Computed values

Ni₃Cu₂Al (P-3m1) / PBEsol / net moment 0.00 μB per atom
Ti2WIn (P4/mmm), (001) surface / RPBE / adsorption energy of H by RPBE -0.71 eV / adsorption energy of OH by RPBE -1.438 eV / adsorption energy of H less that of OH by RPBE 0.73 eV
Mg₁₂Cd₄Te₁₅Se (R3m) / HSEsol / computed band gap 2.64 eV
Ho₂PtGa₈ (P4/mmm), (001) slab / r2SCAN / surface energy 0.89 J/m²
BaMg₁₁ (I4₁/amd) / r2SCAN / density 2.15 g/cm³ / energy above competing phases -1 meV/atom / cohesive energy 1.79 eV/atom / states at Fermi level 0.31 per eV per atom
ZrVW (Imma), non-spin-polarized / r2SCAN / energy of formation -0.07 eV per atom
NdCoAl4 (Pmma) / r2SCAN / density 4.91 g/cm³ / energy above competing phases -2 meV/atom / states at Fermi level 0.25 per eV per atom
Mg₂Ge₃O₈ (P4₃32), (110) slab / r2SCAN / surface energy 1.47 J/m²
half-Heusler CePdBi / r2SCAN+rVV10 / volume 26.5 Å³ per atom
Ac₄AsTe₃ (Cmmm) / r2SCAN / net moment 0.00 μB per atom
CdZn₄Te₅ (I-4), (312) slab / r2SCAN / surface energy 0.31 J/m²
Ba4Hf3O10 (I4/mmm) / r2SCAN / density 7.86 g/cm³ / energy above competing phases 0 meV/atom / cohesive energy 6.83 eV/atom